Calculated properties

Compound & Space group & Method & Calculated E$_g$ [eV] \\
\hline
Cs2ZnTe2 & Ibam & r2SCAN+rVV10 & 2.60 \\